Formula & Case & Theory & Remark & Shortest bond from adsorbate Si to surface Si [Å] & Maximum Si-H bond length within the adsorbate [Å] & Intra-adsorbate Si–Si bond length [Å] \\
\hline
SiH$_3$SiH$_2$ adsorbed on Ni/Si-terminated NiSi(111) precovered with 1.9 Me-amd per nm² & 1.54 nm² cell, Me-amd: N,N'-dimethylacetamidinate & rev-vdW-DF2 & the layer rearranges into a higher form than its reference, and a lower one may exist; the search may have missed a lower arrangement of the layer & 2.35 & 1.51 & 2.36 \\